{"formula": "ZrO₂ in the tetragonal P42/nmc structure with Y replacing 6.25% of the cations, charge-balanced by vacancies on 1.56% of the O sites", "case": "lattice-matched to the polar phase's (111) plane under 0% biaxial strain, own minimum-energy orientation, cation disorder from a single Zr₃₀Y₂O₆₃ SQS", "xc": "r2SCAN", "remark": "the same calculation in r2SCAN+rVV10 missed its lab check", "energy difference from the polar Pca2_1 film, E − E_film(Pca2_1) [meV per formula unit]": 5.5}
{"formula": "clean (010) face of orthorhombic NiSi (Pnma, shortest axis b)", "case": "surface Ni atom (bonded to 4 Si, and to Cl of the adsorbate; 0.2 Å above the adsorbate-free surface's top heavy atom) beside intact adsorbed SiH3Cl, at a coverage of 0.89/nm²", "xc": "PBEsol ΔSCF on r2SCAN+rVV10 geometries", "remark": "its lab check passed, but had no case like this; the thin slab distorts; the surface is metastable, as it has a lower form; partly dissociated, with a bond stretched by over 18%; at best metastable, as a reacted form is lower", "ΔEB(Ni 2p3/2) relative to the substrate line [eV]": -0.79}
{"formula": "SiH3OC(CF3)(CHC(CF3)(O)) adsorbed on Ir(211)", "xc": "detailed balance with unit sticking on rev-vdW-DF2", "remark": "this method missed its lab check on binding energies; some starts fell apart, so it may be short-lived", "common logarithm of the desorption rate coefficient k_des in s⁻¹ at 200 °C": -8.4, "common logarithm of the desorption rate coefficient k_des in s⁻¹ at 300 °C": -3.6, "common logarithm of the desorption rate coefficient k_des in s⁻¹ at 400 °C": -0.2}
{"formula": "Cu on free-standing pristine 1L h-BN under +4% biaxial strain (tensile)", "case": "at the relaxed adatom position", "xc": "r2SCAN+rVV10", "Bader charge of Cu [e]": 0.01, "Hirshfeld atomic spin moment, Cu [μB]": 0.82, "total magnetisation [μB]": 1, "shortest Cu-N distance [Å]": 2.06}
{"formula": "gas-phase dissociative ionization e⁻ + SnMe(CF3) → Sn(CF3)⁺ + CH3 + 2 e⁻", "xc": "r2SCAN-D4//ωB97X-D3(BJ)", "remark": "not checked against measurements", "0 K thermochemical threshold energy [eV]": 10.03}
{"formula": "otherwise H-covered Si(110)", "case": "reaction GeH3Cl(g) → GeH3* + Cl* (dissociative adsorption) at two bonded surface atoms (bare Si and bare Si), 1.25 nm² cell", "xc": "transition-state theory on r2SCAN+rVV10", "remark": "this method missed its lab check on barriers", "log₁₀ of the rate of crossing the barrier from the gas, per free site, in s⁻¹, at p = 1 Torr and T = 400 °C": 4.2, "log₁₀ of the rate of crossing the barrier from the gas, per free site, in s⁻¹, at p = 1 Torr and T = 600 °C": 3.7, "log₁₀ of the rate of crossing the barrier from the gas, per free site, in s⁻¹, at p = 1 Torr and T = 800 °C": 3.4, "log₁₀ of the rate of crossing the barrier from the gas, per free site, in s⁻¹, at p = 1 Torr and T = 1000 °C": 3.2, "log10 of the surface reaction rate constant in s⁻¹, starting from the adsorbed state, at 400 °C": 11.7, "log10 of the surface reaction rate constant in s⁻¹, starting from the adsorbed state, at 600 °C": 11.8}
{"formula": "GaN", "case": "Au incorporated on the Ga sublattice (Au_Ga), 1 × 10^20 defects per cm^3, each with charge +1 and 3 unpaired electrons, no scattering by free carriers, mean over crystal directions", "xc": "HSE06 (partly with r2SCAN force constants) + T-matrix and Boltzmann transport", "remark": "the same calculation in r2SCAN missed its lab check on dopants that give free carriers; leaves out scattering by the defect's spin or reorientation; from a small supercell, whose images affect the defect strongly", "lattice thermal conductivity at 300 K with defect scattering from the mass difference only [W/m·K]": 111}
{"formula": "gas-phase dissociation InMe2(O2CH) → InMe(O2CH) + CH3", "xc": "PBE0-D3(BJ)//ωB97X-D3(BJ)", "remark": "not checked against measurements", "bond cleavage energy at 0 K [eV]": 2.68}
{"formula": "MoSi₂", "sg": "I4/mmm", "case": "freestanding 0.91-nm-thick (110)-oriented thin film, 4 monolayers, 300 K, transport along [11̄0]", "xc": "PBEsol + non-self-consistent spin-orbit coupling on rescaled r2SCAN geometries", "remark": "not checked against measurements", "width-normalized ballistic conductance [G₀/nm]": 5.38, "ballistic conductance normalised to cross-sectional area [×10¹⁵ S/m²]": 0.461, "ballistic conductance per unit area relative to bulk": 3.81, "ratio of electrical conductivity to that of the bulk for a common constant relaxation time": 3.02}
{"formula": "trigonal Te", "sg": "P3₁21", "case": "substitutional As (As_Te)", "xc": "r2SCAN+rVV10 with HSE06 band edges + a hydrogenic model with r2SCAN's band mass", "remark": "an unsure finite-size correction; spin-orbit coupling matters here, and is left out; this method missed its lab check", "acceptor level (0/−) above Ev [eV]": 0.00, "acceptor level (0/−) below Ec [eV]": 0.61}
{"formula": "wurtzite AlN", "sg": "P63mc", "case": "interstitial C, charge 0, spin 1, about Cs symmetry, nucleus: N with 4 Al at 1.88 to 1.92 Å, 2.9 Å from the atom with the most spin", "xc": "r2SCAN on HSE06 geometries", "remark": "the ground state is unsure; in a test radical the isotropic part was over 25% off the all-electron value", "a_iso(¹⁴N) [MHz]": 8.51, "axial part b of the ¹⁴N hyperfine interaction (A∥ = a_iso + 2b) [MHz]": 1.21}
{"formula": "amorphous SiO2 with 4.1 Si-CH3 per nm²", "case": "Ga atom (in C2H6Ga; bonded to 2 C, and to O of the surface) of reacted GaMe3 (split into C2H6Ga (on O) and CH3 (on Si)), coverage 0.69 per nm²", "xc": "r2SCAN ΔSCF on r2SCAN+rVV10 geometries", "remark": "its lab check passed, but had no case like this; one small patch, and a learned potential made the glass; its calibration, in a metal, may not carry over; other products may be lower", "Ga 2p3/2 core ionization energy (relative to the vacuum level of the surface with no adsorbate, calibrated using one experimental peak) [eV]": 1123.15}
{"formula": "gaseous tBuNH2", "case": "name: tert-butylamine", "xc": "ωB97X-D3(BJ)", "C–H bond length [Å]": 1.103, "shortest C–C bond distance [Å]": 1.532, "largest bonded C–C distance [Å]": 1.538, "C–N bond length [Å]": 1.474, "N–H bond length [Å]": 1.015}
{"formula": "MgO in the rock-salt structure with Sr occupying 8 of the 16 Mg sites in the cell", "case": "constant-strain, single-domain values at 0 K for one stress-free quasirandom P1 structure, pseudocubic axes ordered a ≤ b ≤ c", "xc": "r2SCAN+rVV10 with PBEsol's Born charges and ε∞", "remark": "this method missed its lab check; r2SCAN+rVV10 misses the rise in permittivity seen in real (Be,Mg)O films", "lowest principal value of the static dielectric constant κ": 11.9, "intermediate principal static dielectric constant": 13.5, "largest eigenvalue of the static dielectric tensor": 15.3}
{"formula": "Hf₀.₅Zr₀.₅O₂, polar orthorhombic phase (Pca21)", "case": "film orientation (001), +3% biaxial strain, Hf₁₆Zr₁₆O₆₄ simulation cell, one quasi-random structure", "xc": "r2SCAN+rVV10", "cell volume divided by the number of cation sites [Å^3]": 34.97, "mean anion polar displacement (fluorite reference) [Å]": 0.246, "average biaxial film stress σf (compressive negative) [GPa]": 11.6}
{"formula": "a-Al₂O₃ with a surface OH coverage of 7.2 per nm²", "case": "reaction O-H* + Mo(NtBu)2(NMe2)2 → O-Mo(NtBu)2(NMe2)* + HNMe2 (Mo(NtBu)2(NMe2)2 = bis(tert-butylimido)bis(dimethylamido)molybdenum) at a full inhibitor layer of (dimethylamino)trimethylsilane (bound by SiMe3(NMe2) + H* → SiC3H9* + C2H7N; 2.7 per nm²), less one molecule per cell,, simulation cell cross-section 1.11 nm²", "xc": "HSE06-D3(BJ)//r2SCAN+rVV10", "remark": "not checked against measurements; crowded by its periodic images; from a constrained structure, not a true saddle; one patch of a glass that a learned potential made; the slab has a lower form; the true top may be higher", "activation barrier from the adsorbed state [eV]": 0.92}
{"formula": "the reaction Zn(C2H5)(hfac)* → Zn(hfac)* + C2H5* on Cu(111)", "case": "hfac: hexafluoroacetylacetonate", "xc": "harmonic transition-state theory on optB88-vdW//rev-vdW-DF2", "remark": "the same calculation in rev-vdW-DF2 missed its lab check on barriers", "log10 of the forward rate constant in s⁻¹ at 200 °C": 8.6, "log10 of the forward rate constant in s⁻¹ at 300 °C": 9.1, "log10 of the forward rate constant in s⁻¹ at 400 °C": 9.5, "log10(k_rev/s⁻¹) at 300 °C, per site at unit coverages": 11.2, "base-10 logarithm of the reactive sticking coefficient at 300 °C": 0.0}
{"formula": "gaseous Co(CO)(NO)(N2)", "case": "name: carbonyl(dinitrogen)(nitrosyl)cobalt", "xc": "ωB97X-D3(BJ)", "Co–C separation [Å]": 1.822, "shortest center-to-ligand Co-N distance [Å]": 1.709, "longest Co(center)–N(ligand) distance [Å]": 1.954, "smallest C–Co–N bond angle [degrees]": 109, "maximum bond angle θ(C-Co-N) [degrees]": 122, "N-Co-N bond angle [degrees]": 123}
{"formula": "amorphous WO₃ surface bearing 4.1 OH groups per square nanometer, a model of the native oxide on W metal", "case": "reaction O-H* + Si(nPr)(OMe)3 → O-Si(nPr)(OMe)2* + MeOH (Si(nPr)(OMe)3 = trimethoxy(propyl)silane), simulation cell cross-section 1.46 nm²", "xc": "rev-vdW-DF2//r2SCAN+rVV10", "remark": "not checked against measurements; one patch of a glass that a learned potential made", "energy change of reaction from isolated reactants to adsorbed products [eV]": -1.56, "ΔE_rxn (separated reactants → separated products) [eV]": -0.71, "reaction energy including product desorption, relative to the separated reactants, with the surface annealed [eV]": -0.86, "desorption energy E_des of the gas-phase product [eV]": 0.85}
{"formula": "gas-phase reaction Ge(NMe2)4 → GeH(NMe2)3 + MeN=CH2", "xc": "ωB97M(2)//PBE0-D3(BJ)", "remark": "not checked against measurements", "enthalpy of reaction at 298 K [kJ mol⁻¹]": 116.5}
{"formula": "polar orthorhombic (Pca21) Hf0.5Zr0.5O2 with Pb on 6.25% of the cation sites and compensating vacancies on 3.12% of the O sites", "case": "stress-free, one quasi-random Hf15Zr15Pb2O62 cell", "xc": "HSE06", "remark": "not checked against measurements", "calculated electronic band gap (counting any defect levels) [eV]": 4.0}
{"formula": "Si₀.₅Ge₀.₅(100)(2×1) with one H per dimer atom", "case": "etch step (*Ge)2(*SiH)Ge(OH) + H2O(g) → (*Ge)2Ge(OH)2 + *SiH2 (H2O breaking the Ge-Si dimer bond), 1.22 nm^2 surface supercell", "xc": "HSE06-D3(BJ)//r2SCAN+rVV10", "remark": "not checked against measurements; one random arrangement of the alloy", "reactant adsorption energy before reaction (negative means binding) [eV]": -0.47, "ΔE from the separated reactants to the product [eV]": -0.27}
{"formula": "reaction CoCp(CO)* → Co(CO)* + (Cp)* on Al/Co-terminated CoAl(110)", "xc": "harmonic transition-state theory on r2SCAN+rVV10//rev-vdW-DF2", "remark": "the same calculation in rev-vdW-DF2 missed its lab check on barriers; the energy of spin polarization is rev-vdW-DF2's; may be too high, as its change with spin is borrowed; DFT didn't follow the whole path; the slab's lower magnetic state isn't used", "log10 of the forward rate constant in s⁻¹ at 200 °C": -1.5, "log10 of the forward rate constant in s⁻¹ at 300 °C": 1.1, "log10 of the forward rate constant in s⁻¹ at 400 °C": 2.9, "log10(k_rev/s⁻¹) at 300 °C, per site at unit coverages": 9.9}
{"formula": "amorphous In-Ga-Zn oxide (In:Ga:Zn = 3:1:1)", "case": "In atom (neighbours O at 2.08, 2.12, 2.22 and 2.33 Å; nearest metal Zn at 3.25 Å; 2.24 Å from the defect) with the most spin in its sphere at an O vacancy (charge +1; the missing O was bonded to 4 In; nearest metals In at 2.2 Å, In at 2.2 Å, In at 2.3 Å, In at 2.3 Å and Ga at 3.8 Å)", "xc": "LAK on r2SCAN geometries", "remark": "not checked against measurements; a learned potential made the glass; it may ionize in a larger cell; the isotropic part lacks core polarization; this form is never the stable one in HSE06", "A_iso(¹¹⁵In) [MHz]": 3981, "¹¹⁵In A-tensor principal value (smallest by absolute value) [MHz]": 3881, "intermediate-magnitude principal value of the ¹¹⁵In hyperfine tensor [MHz]": 3886, "¹¹⁵In A-tensor principal value (largest by absolute value) [MHz]": 4176}